orthorhombic SrTaNO2 (space group #40); HSE06+D3(BJ); calculated lowest direct band-gap energy E_dir: 2.302 eV [observed: SrTaNO2 (perovskite, I4/mcm): optical gap 2.1 eV (powder, from absorption onset wavelength, diffuse reflectance)]